Calculated properties

r2SCAN meta-GGA gives Cu2PtSc3 (01-14) (space group P-3m1) a workfunction of 3.60 eV.

r2SCAN meta-GGA predicts that inverse perovskite AlCSc3 (110) has a workfunction of 2.45 eV.

r2SCAN meta-GGA gives the (20-1) surface of LaMg3Ga2 (space group C2/m) a workfunction of 3.14 eV.

r2SCAN meta-GGA predicts that orthorhombic triiron boride (201) (space group Pnma) has a workfunction of 4.56 eV.